First-principles data

With r2SCAN meta-GGA, we obtain for SrAgAl4 in Cmcm a bandwidth of hyperbolic dispersion of 0.00 eV and an interband ε<sub>2</sub> averaged over 800–2500 nm of 48. Calculations on BaAuZn in P63/mmc with r2SCAN meta-GGA yield an intraband plasma frequency of 4.83 eV, an RMS Fermi velocity of 6.26 ×10⁵ m/s, an electrical resistivity times electron MFP of 14.5 ×10⁻¹⁶ Ω m², an ω<sub>p</sub>,min of 4.14 eV, a maximum plasma frequency of 5.14 eV and a resistivity scaling figure of merit ρλ for the best axis of 14.1 ×10⁻¹⁶ Ω m². With r2SCAN meta-GGA, we obtain for Sr<sub>2</sub>AgO<sub>2</sub>F<sub>2</sub> in I4/mmm, #139 an Ag 4d orbital occupancy per atom of 9.4, a mean energy of the filled silver 4d states measured from the Fermi level of -4.32 eV, an O 2p orbital occupancy per atom of 5.2, a mean energy of the filled oxygen 2p states measured from the Fermi level of -2.82 eV, a F 2p orbital occupancy per atom of 5.8 and a mean energy of the filled fluorine 2p states measured from the Fermi level of -4.92 eV. With r2SCAN meta-GGA, we obtain for RhZn<sub>2</sub>Ga in P6<sub>3</sub>/mmc, #194 a V<sub>zz</sub> at the Rh nucleus of -7.29 ×10²¹ V/m², an EFG asymmetry parameter η at the Rh site of 0.00, a V<sub>zz</sub> at the Zn nucleus of -3.35 ×10²¹ V/m², an EFG asymmetry parameter η at the Zn site of 0.00, a size of the Zn NMR quadrupolar coupling C<sub>Q</sub> of 9.88 MHz and a max. NQR freq. (Zn) of 2.96 MHz. Calculations on Cs<sub>3</sub>Rb<sub>2</sub>OsO<sub>6</sub> in C2/m, #12 with r2SCAN meta-GGA yield a cell volume per atom of 20.5 Å3/atom. Calculations on Ba<sub>2</sub>GaAsO in P2<sub>1</sub>/m, #11 with r²SCAN + SOC yield a VB spin splitting of 0.00 meV, a valence-band spin-splitting coefficient α of 0.00 eV Å, a conduction band spin-splitting energy of 0.00 meV and a conduction-band spin-splitting coefficient α of 0.00 eV Å. With r2SCAN meta-GGA, we obtain for CaRuRhAs<sub>2</sub> in I-4m2, #119 an As 4p orbital occupancy per atom of 3.7 and a mean energy of the filled arsenic 4p states measured from the Fermi level of -4.66 eV. Calculations on FePd<sub>15</sub>Bi<sub>4</sub> in P4/mmm, #123 with r2SCAN meta-GGA yield a distance between the nearest iron and palladium atoms of 2.71 Å, a distance between nearest palladium atoms of 2.71 Å and a distance between the nearest palladium and bismuth atoms of 2.85 Å. Calculations on TaCrZn in R-3m, #166 with r2SCAN meta-GGA yield an average QTAIM atomic volume of Ta of 16.8 Å³, an average QTAIM atomic volume of Cr of 12.6 Å³ and an average QTAIM atomic volume of Zn of 13.8 Å³. With r2SCAN meta-GGA, we obtain for Zr<sub>2</sub>NbSi<sub>2</sub> in P4/mbm, #127 a real permittivity ε′ at 633 nm of 2.6 and an imaginary permittivity ε″ at 633 nm of 18. Calculations on La2ScSi2 in P4/mbm with r2SCAN meta-GGA yield a magnetization of 0.041 T and a spin polarisation P(E<sub>F</sub>) of 10 %. Calculations on Ho<sub>2</sub>Ti<sub>2</sub>O<sub>7</sub> in Fd-3m, #227 with r2SCAN meta-GGA yield a V<sub>zz</sub> at the Ti nucleus of 4.70 ×10²¹ V/m², an EFG asymmetry parameter η at the Ti site of 0.00, a size of the Ti NMR quadrupolar coupling C<sub>Q</sub> of 28.1 MHz and a max. NQR freq. (Ti) of 6.01 MHz. Calculations on SrRuO3 in Cm with r2SCAN meta-GGA (remark: elastically unstable) yield a single-crystal elastic constant C44 of -18.6 GPa, a single-crystal elastic constant C55 of 26.1 GPa, a single-crystal elastic constant C66 of 42.9 GPa, a single-crystal elastic constant C15 of -10.6 GPa, a single-crystal elastic constant C25 of 7.5 GPa and a single-crystal elastic constant C35 of 7.2 GPa. Calculations on Na<sub>2</sub>UPuTe<sub>4</sub> in P2/m, #10 with r²SCAN+rVV10 yield a U 6d orbital occupancy per atom of 2.1, a U 5f orbital occupancy per atom of 3.1, a mean energy of the filled uranium 5f states measured from the Fermi level of -0.62 eV, a Pu 6d orbital occupancy per atom of 2.0, a Pu 5f orbital occupancy per atom of 5.5 and a mean energy of the filled plutonium 5f states measured from the Fermi level of -1.16 eV. Calculations on ordered Cs<sub>0.5</sub>Li<sub>0.5</sub>AgCl<sub>2</sub> in I-42m, #121 with r²SCAN+rVV10 yield an in-plane electron effective mass m*<sub>ab</sub> of 0.36 m_e and an electron effective mass along c of 0.59 m_e. Calculations on K3Pr2DyTe6 in C2/m, #12 with r²SCAN+rVV10 yield a hole effective mass along a of 0.40 m_e, a hole mass along the b-axis of 0.40 m_e and a hole effective mass perpendicular to the ab plane of 2.1 m_e. Calculations on Cu<sub>4</sub>Ag in Pmmn, #59 with r2SCAN meta-GGA yield an average Cu Bader charge of 0.02 e and an average Ag Bader charge of -0.06 e. Calculations on GdRhIn in P-62m, #189 with r2SCAN meta-GGA (remark: metallic, and in good metals electrons carry most of the heat) yield a bulk-to-shear modulus ratio of 3.28, a compressional wave velocity of 3.89 km s⁻¹, a S-wave velocity V<sub>S</sub> of 1.81 km s⁻¹, an average sound velocity of 2.04 km s⁻¹, a Debye temperature of 218 K and a minimum lattice thermal conductivity κ<sub>min</sub> of 0.54 W/(m·K). Calculations on Se<sub>2</sub>Br in C2/m, #12 with r²SCAN+rVV10 yield a m<sub>e</sub>* of 0.37 m_e. With r2SCAN meta-GGA, we obtain for Y<sub>2</sub>CSb in R-3m, #166 a DOS at E<sub>F</sub> with SOC of 0.26 per eV per atom. With r2SCAN meta-GGA, we obtain for MnPd4In in C2/m a size of the In NMR quadrupolar coupling C<sub>Q</sub> of 39.5 MHz and a max. NQR freq. (In) of 6.20 MHz. With r2SCAN meta-GGA, we obtain for TiV<sub>6</sub>Cr<sub>2</sub> in C2/m, #12 an average QTAIM atomic volume of Ti of 11.2 Å³, an average QTAIM atomic volume of V of 13.1 Å³ and an average QTAIM atomic volume of Cr of 15.2 Å³. Calculations on C<sub>14</sub>H<sub>8</sub>N<sub>2</sub> in P2<sub>1</sub>/c, #14 with r²SCAN+rVV10 yield a m<sub>e</sub>* of 3.40 m_e. With r2SCAN meta-GGA, we obtain for CaCu<sub>4</sub>Zn in F-43m, #216 a K<sub>0</sub> of 96 GPa.